According to LDA, Ca3InO (Pm-3m) has an E_f of -1.6 eV per atom. At the r²SCAN level, Pd₃CuGa₂ (P4/mmm, tetragonal) shows an E_f of -0.5 eV per atom. At the r2SCAN+D3(BJ) level, HfSnS2Se2 (Cm) shows an E_f of -1.1 eV per atom. At the rev-vdW-DF2 level, K₂NaInBr₄ (P2/m, monoclinic) (remark: doubtful: it includes the strain energy of another functional's geometry) shows an E_f of -1.7 eV per atom. At the LDA level, Sr₃Cu₂AgAs₃ (R32, rhombohedral) (remark: doubtful: it includes the strain energy of another functional's geometry) shows an E_f of -0.8 eV per atom. According to vdW-DF3-opt2, NaAgCdSnS₄ (I4̄, tetragonal) has an E_f of -0.6 eV per atom. According to PET-OMat-S (machine-learned potential), WNbMo₄ (P3̄m1, trigonal) has an E_f of 0.0 eV per atom. According to HSE06, SrPbCu₂As₂ (P3̄m1, trigonal) has an E_f of -0.5 eV per atom.